Computed values

We ran optB86b-vdW on HfNbSeTe3 (space group Pm) and found that its DOS near EF (about ±0.2 eV) is 0.538 states/eV per atom.
We ran r²SCAN on Au4In3Sb3 (space group P3m1) (-2% biaxial strain in the (0001) plane) and found that its DOS near EF (about ±0.2 eV) is 0.350 states/eV per atom, its strain energy per atom is 5.630 meV/atom and its average in-plane normal stress (+ tensile, − compressive) is -1.858 GPa.
We ran HISS on Cu3Se2 (space group R32) (at a pressure of 8 GPa) and found that its DOS near EF (about ±0.2 eV) is 0.398 states/eV per atom.
We ran r²SCAN+rVV10 on LaTeSe2O (space group P4/nmm) and found that its DOS near EF (about ±0.2 eV) is 0.150 states/eV per atom.
When Mo3Co3Al2 (space group R32) is calculated with GGA-PBEsol, the DOS near EF (about ±0.2 eV) is 0.863 states/eV per atom.
We ran r²SCAN on MnPd2Co3 (space group C2/m) (remark: doubtful: two programs disagree under PBEsol) and found that its DOS near EF (about ±0.2 eV) is 0.700 states/eV per atom.
When Ti3Mo4 (space group I4/mmm) ((001) plane strained biaxially by -1.6%) is calculated with r²SCAN, the DOS near EF (about ±0.2 eV) is 0.970 states/eV per atom, the strain energy per atom is 9.461 meV/atom and the average in-plane normal stress (+ tensile, − compressive) is -5.955 GPa.
We ran AM05 on ScPdSn (space group P-62m) and found that its DOS near EF (about ±0.2 eV) is 0.369 states/eV per atom.
When VWB4 (space group Pmmm) is calculated with r²SCAN+SOC, the DOS near EF (about ±0.2 eV) is 0.422 states/eV per atom.
When W (space group Im-3m) (-0.75% uniaxial strain along [111]) is calculated with WC, the DOS near EF (about ±0.2 eV) is 0.463 states/eV per atom, the avg. Fermi velocity vF is 8.052 10⁵ m/s, the strain energy per atom is 1.236 meV/atom and the stress along the uniaxial loading direction (positive for tension) is -3.179 GPa.
We ran LDA on MnPt3Ni4 (space group P4/mmm) ((001) plane strained biaxially by +0.5%) (remark: not the ground state) and found that its DOS near EF (about ±0.2 eV) is 1.667 states/eV per atom, its spin polarisation near the Fermi level is -6.20 % and its maximum local spin moment is 2.688 μB.
When InSnCrH6 (space group P-6m2) is calculated with rVV10, the DOS near EF (about ±0.2 eV) is 0.114 states/eV per atom, the spin polarisation near the Fermi level is -88.65 % and the maximum local spin moment is 0.739 μB.